Computed values

According to DFT (r2SCAN), Ti3Mn3IrRh2Sn3 (Imm2) has a mean separation ⟨d⟩ between iridium and its 8 closest neighbors of 2.680 Å.